compound  symmetry  system  method  remark  result
In2AlGaN3Sb  #8  -  GGA-PBEsol  doubtful  DOS within ~0.2 eV of E_F 0.244 states/eV per atom
fcc Ir  Fm-3m  +0.8% uniaxial strain along [110]  MEAM (force field)  -  strain energy E_s 1.599 meV per atom; uniaxial tensile stress (negative in compression) 4.471 GPa